{"compound": "glassy InGaZnO4", "system": "O atom (bonded to 1 In, 1 Ga and 1 Zn; 3.77 Å from the defect) at an O vacancy (charge 0; the missing O was bonded to 1 In, 2 Ga and 1 Zn; nearest metals In at 1.6 Å, Zn at 2.0 Å, Ga at 2.3 Å, Ga at 2.5 Å and Ga at 2.8 Å)", "method": "r2SCAN", "remark": "not checked against measurements; a learned potential made the glass; with the core hole its sign may differ", "ΔEB(O 1s, initial state) with respect to the pristine-film O average [eV]": -0.29, "initial-state chemical shift of the O 1s XPS binding energy from the same atom's defect-free value [eV]": -0.12}